| crystal | space group | system | functional | remark | result |
|---|---|---|---|---|---|
| rhombohedral zinc indium gallium oxide ZnInGaO4 | R3m, No. 160 | gallium-site boron | DD-RSH-CAM | the carriers may be the host's own; a charge may not be stable; the host's gap may be too wide | (+/2+) CTL above the VBM 1.71 eV; (+/2+) CTL below the CBM 2.76 eV |
| zinc-blende AlAs | F-43m | Cu on Al's site | r²SCAN with HSE06 band edges + a polaron self-interaction correction | less sure for a partly filled d or f shell; this method missed its lab check | (2-/-) CTL above the VBM 1.44 eV; (2-/-) CTL below the CBM 0.65 eV |
| conversion of aqueous [RuO2(H2O)4]²⁺ to [RuO2(OH)(H2O)2]⁺ and H⁺ accompanied by loss of one H2O | - | - | ωB97M-V/SMD//B3LYP-D4 with 12 explicit outer waters | this method missed its lab check; the method's mean absolute error on like measurements is 1.6 log units; a closed shell was kept, though an open one is lower | negative base-10 logarithm of the acid dissociation constant at 25 °C -4.9; ΔrG° at 25 °C -28.2 kJ mol⁻¹ |
| h-BN | - | boron-site aluminum, at the measured lattice, charge 0, atom: B with 3 N at 1.43 to 1.50 Å, 2.7 Å from the defect | r2SCAN | - | net Bader charge on B in the ground state 2.21 e; Bader charge difference Δq of B (defective minus pristine crystal) -0.01 e |
| Ir(CH2CHCH2)(CO)3(ads) on Ir(111) | - | - | optB88-vdW//rev-vdW-DF2 | the same calculation in rev-vdW-DF2 missed its lab check on binding energies; a bond is so stretched that an adsorbate may be little more than its pieces; a ligand is bound by another atom than usual; some starts fell apart, so it may be short-lived | Gibbs free energy change on adsorption (harmonic) at 200 °C and 10 Pa -2.18 eV; Gibbs free energy change on adsorption (harmonic) at 300 °C and 10 Pa -1.85 eV; Gibbs free energy change on adsorption (harmonic) at 400 °C and 10 Pa -1.53 eV |
| bare ruthenium(0001) | - | reaction Ru(cymene)(chd) → C16H21Ru* + H* (by C-H scission; Ru(cymene)(chd) = (1,3-cyclohexadiene)(p-cymene)ruthenium) at a full inhibitor layer of acetylacetone (enol) (bound by Hacac → C5H7O2* + ½ H2; 2.5 per nm²), less one molecule per cell,, lateral cell area 1.57 nm², under 10 Pa of gas | transition-state theory on rev-vdW-DF2//r²SCAN+rVV10 | not checked against measurements; a spectator ligand has slipped on or left its metal; assumes that the H is carried off; other bonds change too; the top may be a constrained point on the way into the layer; with estimated vibrations | lg(r_net / s⁻¹) per site, competing pathways excluded, T = 150 °C -1.7; lg(r_net / s⁻¹) per site, competing pathways excluded, T = 250 °C -1.9; lg(r_net / s⁻¹) per site, competing pathways excluded, T = 350 °C -2.0 |
| OH adsorbed on bare hexagonal La2O3(0001) | - | molecular adsorption, coverage 0.83 nm⁻² | HSE06-D3//r²SCAN+rVV10 | not checked against measurements | adsorption energy (negative if bound) -1.38 eV |
| amorphous multicomponent oxide with In, Ga and Zn cations in a mole ratio of 2:1:3 | - | O atom (bonded to 1 In and 3 Zn; 2.96 Å from the defect) at interstitial H (charge +1; as a hydroxyl; nearest metals Zn at 2.3 Å, Zn at 2.3 Å, Zn at 2.7 Å, Zn at 2.7 Å and Ga at 2.8 Å) | r2SCAN | not checked against measurements; a learned potential made the glass; without the cell's charged background, about 0.2 eV higher per unit of positive charge; with the core hole its sign may differ | O 1s binding energy shift without final-state effects, relative to the O average in the defect-free film -0.60 eV; initial-state chemical shift of the O 1s XPS binding energy from the same atom's defect-free value 0.13 eV |